We ran N12 on a (100) slab of ordered ZnS0.6Se0.4 (space group Imm2) (3.9-Å-thick slab) and found that its electron affinity is 2.95 eV.